DFT results

CaMnTeO6 (P312) was studied in r²SCAN+U shifted to the HSE06 gap, where its index of refraction at 589 nm for light polarized perpendicular to the c-axis equals 2.12 and its index of refraction for c-polarized light (589 nm) equals 1.95.